First-principles data

According to SevenNet-0 (machine-learned potential), CZTS [#82] (under uniaxial strain of -0.75% in the [001] direction) has an E_strained − E_unstrained of 0.144 meV per atom and an applied uniaxial stress (σ > 0 for tension) of -0.298 GPa.
According to GGA-PBE, Ge3Si13 [#8] (-1.6% equibiaxial strain in (001)) has a V/N of 20.6 Å³ per atom.
At the r²SCAN level, CdSiNSb [P3m1] shows a min. optical phonon freq. at Γ (imag. as negative) of 69.80 1/cm.
At the r²SCAN+D3(BJ) level, CsKGe2Br6 [#6] (under uniaxial strain of -3% in the [100] direction) shows a computed energy band gap of 3.39 eV.